Formula; Case; Method; Remark; Common logarithm of the fraction of sites occupied by the intact molecule at equilibrium at 250 °C, disregarding reactions
amorphous SiO2 with 4.1 OH per nm²; "Hf(NO3)4 adsorbed on a full inhibitor layer of acetic acid (bound by AcOH + OH* → C2H3O2* + H2O; 3.4 per nm²), less one molecule per cell,, 1.45 nm² cell, gas at 10 Pa"; transition-state theory on HSE06-D3(BJ)//r2SCAN+rVV10; "not checked against measurements; one patch of a glass that a learned potential made; the slab has a lower form; with estimated vibrations"; -4.1